First-principles data

crystal	space group	case	method	result
Hg4ZnSe5	R3m	+1% [0001] uniaxial strain	Stillinger-Weber (force field)	energy relative to the unstrained structure 0.503 meV/atom; applied uniaxial stress (σ > 0 for tension) 0.606 GPa
In5P4Sb	I-4m2	-	SCAN	theoretical band-gap energy 0.32 eV